Calculated properties

* Hf1 O6 Si2 (No. 15), iron interstitial (Fe_i): r2SCAN meta-GGA binding energy of one added Fe atom -4.07 eV, volume that one added Fe atom takes up 0.1 Å³, change of the cell's net moment with one Fe atom added 2 μB
* Mg3 Te4 Zn1 (No. 215), iron interstitial (Fe_i): r²SCAN+rVV10 binding energy of one added Fe atom -3.24 eV, volume that one added Fe atom takes up 18.4 Å³, change of the cell's net moment with one Fe atom added 2 μB
* C2 Cs1 N5 (No. 15), iron interstitial (Fe_i): r2SCAN meta-GGA binding energy of one added Fe atom -1.69 eV, volume that one added Fe atom takes up 28.5 Å³, change of the cell's net moment with one Fe atom added 2 μB
* Fe9Co7 (Pm-3m), interstitial Fe: r2SCAN meta-GGA (remark: with the framework broken) binding energy of one added Fe atom -6.08 eV
* O1 Sc1 (No. 59), iron interstitial (Fe_i): r2SCAN meta-GGA binding energy of one added Fe atom -2.77 eV, volume that one added Fe atom takes up 12.2 Å³, change of the cell's net moment with one Fe atom added 3.87 μB
* Co1 Si4 (No. 139), iron interstitial (Fe_i): r2SCAN meta-GGA binding energy of one added Fe atom 1.20 eV, volume that one added Fe atom takes up 2.9 Å³, change of the cell's net moment with one Fe atom added 0.00 μB